DFT results

Cu3TiTa3O11 in P6322 / r2SCAN+U / bulk modulus 204 GPa
copper tantalum oxide (CuTaO3) in C2/m / r2SCAN+U / bulk modulus 63 GPa
radium uranium oxide (Ra2U2O7) in Cmcm / r2SCAN+U / bulk modulus 96 GPa
zirconium beryllium aluminum carbide (Zr3BeAlC4) in R3m / r2SCAN+rVV10 / bulk modulus 220 GPa
iron aluminum fluoride (FeAlF5) in Immm / r2SCAN+U / bulk modulus 108 GPa
W-Al compound WAl4 in Cm / r2SCAN / bulk modulus 126 GPa
GdTaON2 in Pna2_1 / r2SCAN / bulk modulus 213 GPa
SmBiAl2Mo2O12 in Pc / r2SCAN+U / bulk modulus 147 GPa
ZnGa2SiAs4 in I-4 / r2SCAN / bulk modulus 75 GPa
tantalum molybdenum carbide (Ta4MoC4) in I4/m / r2SCAN / bulk modulus 292 GPa
yttrium rhenium silicide (YRe4Si2) in Cmmm / r2SCAN+rVV10 / bulk modulus 198 GPa
bismuth manganese titanium oxide (Bi2MnTiO6) in P2_1 / r2SCAN+U / bulk modulus 65 GPa
beryllium aluminum sulfide (BeAl4S7) in C2/m / r2SCAN / bulk modulus 83 GPa
ScAlCTe in Pna2_1 / r2SCAN / bulk modulus 70 GPa
Fe-Co-Ni compound Fe8Co3Ni in P-3m1 / r2SCAN / bulk modulus 192 GPa
Gd-Fe-Ni compound Gd2Fe3Ni7 in P2/m / r2SCAN / bulk modulus 146 GPa
lithium cobalt beryllium silicide (LiCoBeSi) in F-43m / r2SCAN / bulk modulus 145 GPa
CsAlSe2 in C2/c / r2SCAN / bulk modulus 15 GPa
La4NdRu4As2P2O6 in I4/mmm / PBEsol / bulk modulus 90 GPa
magnesium titanium boride (MgTiB4) in P6/mmm / r2SCAN / bulk modulus 193 GPa
Cd2InSbTe2 in Pmn2_1 / r2SCAN+rVV10 / bulk modulus 43 GPa
lithium bismuth telluride (LiBiTe2) in Fd-3m / r2SCAN+rVV10 / bulk modulus 34 GPa
HfTaCN in P-3m1 / r2SCAN / bulk modulus 289 GPa
Ca2CrHf4V2Si3O24 in C2 / r2SCAN / bulk modulus 109 GPa
titanium nitride (Ti4N5) in I4/m / r2SCAN / bulk modulus 238 GPa
germanium(IV) oxide in P-31m / r2SCAN / bulk modulus 256 GPa [expt.: GeO2 (rutile, P42/mnm): bulk modulus 265 GPa (single crystal, isothermal, K' assumed 4, diamond anvil cell XRD)]
K4Tl4Al6Si6O24ClF in P23 / r2SCAN / bulk modulus 77 GPa
rock-salt manganous oxide / r2SCAN+U / bulk modulus 161 GPa [expt.: bulk modulus 162 GPa (manganosite, powder, isothermal, static compression)]
calcium magnesium nitride (CaMgN) in C2/m / r2SCAN / bulk modulus 43 GPa
BeB2S4 in I-4 / r2SCAN / bulk modulus 97 GPa
Sc3ZnAl7Ge in I4/mmm / r2SCAN / bulk modulus 90 GPa
divanadium pentoxide in P4/nmm / r2SCAN / bulk modulus 54 GPa [expt.: V2O5 (Pmmn): bulk modulus 50 GPa]